DFT results

Formula & Space group & System & Functional & Remark & Result \\
\hline
atomic F adsorbed on Al/Ru-terminated RuAl(110) & - & - & optB88-vdW//rev-vdW-DF2 & the same calculation in rev-vdW-DF2 missed its lab check & adsorption energy (negative if bound) -4.78 eV; formation energy (against HF(g) and H2(g)) -0.98 eV \\
monoclinic hafnia & - & Nb-on-Hf substitution complexed with a Mg-on-Hf substitution, in its lowest form at each charge & DFT (r2SCAN) & not checked against measurements & relaxation volume (charge -1, Fermi level at the valence band top) -2.8 Å³; relaxation volume (charge -1, Fermi level at the conduction band bottom) -3.7 Å³; slope of the formation energy with tensile biaxial strain in the (001) plane (charge -1, Fermi level at the valence band top) 43 meV/%; slope of the formation energy with tensile strain under uniaxial stress along [100] (charge -1, Fermi level at the valence band top) -24 meV/% \\
non-crystalline Ga-Zn oxide of metal composition Ga:Zn = 2:1 & - & Ga atom (neighbours O at 1.83, 1.85 and 1.94 Å; H at 1.58 Å; nearest metal Ga at 2.95 Å; 1.58 Å from the defect) at interstitial H (charge -1; as H on metal; nearest metals Ga at 1.6 Å, Zn at 2.1 Å, Zn at 2.8 Å, Ga at 2.9 Å and Zn at 3.5 Å) & DFT (r2SCAN) & not checked against measurements; a learned potential made the glass; usually not the lowest form at this charge; includes a lasting rearrangement of the glass; without the cell's charged background, about 0.2 eV higher per unit of positive charge; with the core hole its sign may differ & initial-state Ga 1s binding-energy shift (relative to its element's mean in the defect-free film) -0.08 eV; initial-state Ga 1s binding-energy shift (relative to the same atom without the defect) -0.50 eV \\
hexagonal ruthenium (Ru) & P6$_3$/mmc, #194 & substitutional-interstitial Mn-O pair (Mn on the Ru site), 96-site supercell, 1.80 Å apart, sharing no host neighbours, O beside 3 Ru & DFT (r2SCAN) & - & change in the relaxation volume on pairing -1.5 Å³; largest displacement of a host atom 0.32 Å; Bader charge of Mn 0.81 e; shortest Mn-Ru distance 2.52 Å; displacement of Mn off the lattice site 0.26 Å; Bader charge of O -1.00 e \\